First-principles data

With ωB97X-D3(BJ), we obtain for gaseous PO(OMe)2 (name: dimethoxooxophosphorus) a Hirshfeld charge of the phosphorus atom of 0.44 e, a Hirshfeld net atomic charge of the lone O substituent at the central P of -0.38 e, a Hirshfeld q(OMe) per ligand of -0.03 e, a Hirshfeld spin population on the P atom of 0.56, a Hirshfeld spin on the terminal O bound directly to the central P of 0.20 and a Hirshfeld α − β electron population on each methoxo ligand of 0.12.
Calculations on gaseous PHBr⁺ (singlet, cation of: bromohydridophosphorus) with ωB97X-D3(BJ) yield a Hirshfeld charge of the phosphorus atom of 0.59 e, a Hirshfeld charge of the hydrogen atom of 0.07 e and a Hirshfeld charge of the bromine atom of 0.34 e.